DFT results

* tetragonal Cs2ZnGe4S10 (space group I-4), start: r²SCAN: derived from DFT (r²SCAN) band gap of the r2SCAN run from which G0W0 starts 3.09 eV
* monoclinic SbI2Cl (space group P21): r²SCAN+rVV10 net moment 0.0 μB/atom
* monoclinic YZrAsS5 (space group P21): r²SCAN+rVV10 calculated band gap 1.4 eV
* hexagonal GeSe (space group P63mc): optB86b-vdW energy of formation -0.2 eV/atom; vs experiment: GeSe (Pnma): formation enthalpy = -50.3 kJ/mol, or -0.261 eV/atom (298.15 K, fluorine combustion calorimetry)
* tetragonal ZrReSi (space group P4/nmm): r²SCAN (remark: the magnetic order is undecided) net moment 0.1 μB/atom
* rhombohedral Ga6AlAs7 (space group R3m): r²SCAN density 5.05 g/cm³, energy above competing phases 0 meV/atom, cohesive energy 3.39 eV/atom
* RuRe2O6 (space group P42/mnm): r²SCAN bulk modulus 297 GPa
* tetragonal FeRu3Os2Al4 (space group P4/mmm): r²SCAN bulk modulus 239 GPa
* SrW5Si (space group I4/mmm): r²SCAN volume 19 Å³/atom
* orthorhombic Ca3Al2As4 (space group Pnnm): HSE calculated band gap 1.4 eV
* Cs3LiGe4 (space group Pnma): HSE net moment 0.0 μB/atom
* tetragonal LuMn4C4 (space group I4/m): r²SCAN density 7.75 g/cm³, energy above competing phases 89 meV/atom, cohesive energy 5.41 eV/atom, states at Fermi level 0.69 per eV per atom
* orthorhombic Mg4SnO5 (space group Cmcm): r²SCAN+rVV10 net moment 0.0 μB/atom
* orthorhombic YMo2N3 (space group Cmmm): r²SCAN net moment 0.0 μB/atom
* TaVGe2 (space group Cmcm): r²SCAN density 10.00 g/cm³, energy above competing phases 140 meV/atom, cohesive energy 5.31 eV/atom, states at Fermi level 0.41 per eV per atom
* orthorhombic NaSrP (space group Pnma): the RPA on a second structure type (on r²SCAN's orbitals) relative energy of the half-Heusler form by the RPA 15 meV per atom, absolute RPA energy difference from the half-Heusler form 15 meV per atom
* hexagonal Ti2Cr2GaC3 (space group P63/mmc): GGA-PBEsol net moment 0.0 μB/atom
* monoclinic TbInSiO5 (space group P21/c): r²SCAN volume 14 Å³/atom
* orthorhombic Sc2S3 (space group Immm): r²SCAN+rVV10 volume 21 Å³/atom
* rhombohedral NaTi(CN2)2 (space group R-3m), (10-14)-oriented surface: r²SCAN ionization energy 4.1 eV
* orthorhombic Mn5Ge2SiB (space group Cmcm): r²SCAN bulk modulus 157 GPa
* trigonal Ti2Al2C3O (space group P-3m1): r²SCAN energy of formation -1.1 eV/atom
* MoN2 (space group P63/mmc): r²SCAN shear modulus 217 GPa, Young's modulus 540 GPa
* MnOs2O6 (space group P-31m): r²SCAN+U bulk modulus 126 GPa
* CrSi2 (space group I4/mmm), (001) surface, no spin: GGA-PBEsol work function 4.4 eV; vs experiment: CrSi2 (C40, P6222): work function = 3.9 eV
* HfNi4As4 (space group Pm): r²SCAN+rVV10 density 8.99 g/cm³, cohesive energy 4.75 eV/atom, states at Fermi level 0.471 per eV per atom
* tetragonal ScVGe (space group I4/mmm), double counting: fixed, bands: r2scan, kelvin: 600: r²SCAN+DMFT at 600 K with a fixed double counting, paramagnetic paramagnet's gap by DMFT 0.0 eV, mass enhancement by DMFT 1.30, electronic heat capacity coefficient γ by DMFT, per formula unit 9.6 mJ/(mol K²), paramagnet's largest lasting local moment along one axis by DMFT 0.50 μB, largest instantaneous local moment along one axis by DMFT 1.91 μB
* TiRe (space group Pm-3m): r²SCAN bulk modulus 241 GPa
* Sc3InSe6 (space group P3m1): r²SCAN+rVV10 net moment 0.0 μB/atom
* Na4Li7Cu3SnTe9 (space group C2221): HSEsol volume 24 Å³/atom
* triclinic CsBaSi2NH6F22 (space group P1): r²SCAN volume 14 Å³/atom
* CrF (space group Pnma): r²SCAN+U shear modulus 24 GPa, Young's modulus 63 GPa